Computed values

compound	symmetry	method	remark	energy of mixing from In2S3 and In2Se3 in the Cm structure [meV/atom]
In4Se3S3	Cm	optB88-vdW	doubtful: it includes the strain energy of another functional's geometry	6.771